| Compound | Symmetry | System | Theory | Einstein wavenumber ν̃_E in the stiffest direction with the remaining atoms held fixed [1/cm] | ν̃_E (intermediate-stiffness axis, all other atoms fixed) [1/cm] | ν̃_E (softest axis, all other atoms fixed) [1/cm] |
|---|---|---|---|---|---|---|
| wurtzite BeO | P63mc | vacancy of Be next to interstitial H, charge -1, Cs symmetry, atom: the defect's H, with 1 O as neighbours | r²SCAN | 3137 | 998 | 967 |
| hexagonal La2O3 | P-3m1 | Al on La's site, charge +1, C1 but nearly Cs symmetry, atom: the defect's Al, with 4 O as neighbours | r²SCAN | 502 | 489 | 451 |